At the TASK level, interstitial H near the interface of amorphous HfO2 on amorphous In3GaZn2O8 (2.9 Å into the amorphous HfO2 from interface 2, bonded to 1 O at charge +1, bonded to 2 Hf + 1 Zn at charge -1) (remark: one site in one model; shallow levels aren't counted) shows a stable charge across the gap of amorphous In3GaZn2O8 of 1 e.
According to HSE06 hybrid DFT, an O vacancy near the interface of amorphous Al2O3 on amorphous In3GaZn2O8 (5.2 Å into the amorphous In3GaZn2O8 from interface 2, at a site bonded to 2 In + 2 Zn) (remark: one site in one model; shallow levels aren't counted; a lower structure may be missing) has a stable charge across the gap of amorphous In3GaZn2O8 of 2 e.